Computed values

Task: estimate the r2SCAN result for an O atom (neighbours Ga at 1.84 Å (which has 3 O), In at 2.12 Å (5 O), In at 2.13 Å (6 O); 2.94 Å from the defect) at an O vacancy (charge 0; the missing O was bonded to 2 Ga and 1 Zn; nearest metals Zn at 1.3 Å, Ga at 1.6 Å, Ga at 1.7 Å, Ga at 3.5 Å and In at 3.8 Å) in a-InGaZnO₄ (low density, 4.75 g/cc) (remark: such values missed their lab check; a learned potential made the glass).
Answer: electric quadrupole coupling constant C_Q of the O-17 nucleus 4.94 MHz and asymmetry parameter η of the electric field gradient tensor 0.46